First-principles data

## SiH3SiH2 adsorbed on the Ni/Si-terminated (111) surface of NiSi precovered with 1.9 Me-amd per nm², 1.54 nm² cell, Me-amd: N,N'-dimethylacetamidinate
rev-vdW-DF2 results
remark: this method missed its lab check on clean surfaces; the layer rearranges into a higher form than its reference, and a lower one may exist; the search may have missed a lower arrangement of the layer; the clean surface's cell may differ in width
E_ads − E_ads(clean surface), positive if weaker: 0.06 eV

## Co(iPr-amd)2 adsorbed on Co/Si-terminated CoSi(100) precovered with 2.6 CH3 per nm², 1.56 nm² cell, iPr-amd: N,N'-diisopropylacetamidinate
rev-vdW-DF2 results
remark: this method missed its lab check on clean surfaces; a bond is so stretched that an adsorbate may be little more than its pieces; close to its periodic image, so may depend on the cell's size
E_ads − E_ads(clean surface), positive if weaker: 1.07 eV

## SiH2I adsorbed on Ni-terminated δ-Ni2Si(100) (axes b < a < c) precovered with 13.4 Si per nm², 1.05 nm² cell
rev-vdW-DF2 results
remark: this method missed its lab check on clean surfaces; the surface itself rearranges; a pose with a barely broken bond is lower; an adsorbed state may be short-lived
E_ads − E_ads(clean surface), positive if weaker: 1.12 eV

## further H atom added to Ru(10-15) with an existing H coverage of 8.9 atoms nm⁻², surface cell area 1.69 nm²
r2SCAN+rVV10//rev-vdW-DF2 results
remark: the same calculation in rev-vdW-DF2 missed its lab check on clean surfaces; the clean surface's cell may differ in width
E_ads − E_ads(clean surface), positive if weaker: 0.19 eV